{"formula": "amorphous gallium zinc oxide with an atomic Ga:Zn ratio of 5:1", "case": "Ga atom (bonded to 4 O; 3.54 Å from the defect) at interstitial H (charge -1; as H on metal; nearest metals Ga at 1.6 Å, Zn at 2.2 Å, Zn at 2.8 Å, Ga at 2.9 Å and Ga at 3.0 Å)", "xc": "HSE06 on r²SCAN geometries", "remark": "such values missed their lab check; a learned potential made the glass; usually not the lowest form at this charge; the sign means little, as η is near 1", "quadrupole coupling C_Q of ⁷¹Ga [MHz]": 18.6}
{"formula": "amorphous In-Ga-Zn oxide (In:Ga:Zn = 2:3:1)", "case": "Ga atom (bonded to 4 O; 3.90 Å from the defect) at interstitial H (charge +1; as a hydroxyl; nearest metals Ga at 2.4 Å, Ga at 2.5 Å, In at 2.7 Å, Ga at 2.9 Å and Ga at 3.0 Å)", "xc": "LAK on r²SCAN geometries", "remark": "such values missed their lab check; a learned potential made the glass", "quadrupole coupling C_Q of ⁷¹Ga [MHz]": 17.1}
{"formula": "amorphous gallium zinc oxide with an atomic Ga:Zn ratio of 2:1", "case": "Ga atom (bonded to 4 O; 3.59 Å from the defect) at an O vacancy holding one H (charge +1; as H on metal; the missing O was bonded to 2 Ga and 1 Zn; nearest metals Zn at 1.7 Å, Ga at 1.8 Å, Ga at 3.1 Å, Ga at 3.3 Å and Ga at 3.3 Å)", "xc": "r²SCAN", "remark": "such values missed their lab check; a learned potential made the glass", "quadrupole coupling C_Q of ⁷¹Ga [MHz]": -13.9, "field-gradient asymmetry η": 0.73}
{"formula": "amorphous indium gallium oxide with an atomic In:Ga ratio of 1:2", "case": "Ga atom (bonded to 4 O at 1.83 to 1.87 Å) (the lower in coupling of 2 such), melt-quench model no. 6, without defects", "xc": "r²SCAN with semicore states", "remark": "such values missed their lab check; a learned potential made the glass", "quadrupole coupling C_Q of ⁷¹Ga [MHz]": -14.1}
{"formula": "amorphous oxide with a metal composition of In:Ga:Zn = 1:4:1", "case": "Ga atom (bonded to 5 O; 3.61 Å from the defect) at an O vacancy with one H 2.6 Å away (charge -1; as H on metal; the missing O was bonded to 1 In and 2 Ga; the metals nearest to the vacant site are Ga at 1.4 Å, In at 1.9 Å, Ga at 2.1 Å, Zn at 3.1 Å and Ga at 3.4 Å)", "xc": "r²SCAN", "remark": "such values missed their lab check; a learned potential made the glass; metals trap two of the electrons, and in HSE06 such forms are almost never as stable as charge +1", "quadrupole coupling C_Q of ⁷¹Ga [MHz]": 25.5, "field-gradient asymmetry η": 0.12}
{"formula": "amorphous indium gallium oxide with an atomic In:Ga ratio of 1:5", "case": "Ga atom (bonded to 5 O; 3.45 Å from the defect) at an O vacancy holding one H (charge +1; as H on metal; the missing O was bonded to 1 In and 2 Ga; nearest metals Ga at 2.0 Å, In at 2.1 Å, Ga at 3.0 Å, Ga at 3.1 Å and Ga at 3.6 Å)", "xc": "HSE06 on r²SCAN geometries", "remark": "such values missed their lab check; a learned potential made the glass", "quadrupole coupling C_Q of ⁷¹Ga [MHz]": 12.8}
{"formula": "amorphous Ga2O3", "case": "Ga atom (bonded to 5 O; 3.62 Å from the defect) at interstitial H (charge -1; as H on metal; nearest metals Ga at 1.7 Å, Ga at 1.8 Å, Ga at 2.6 Å, Ga at 2.9 Å and Ga at 3.2 Å)", "xc": "LAK on r²SCAN geometries", "remark": "such values missed their lab check; a learned potential made the glass; usually not the lowest form at this charge", "quadrupole coupling C_Q of ⁷¹Ga [MHz]": 20.0}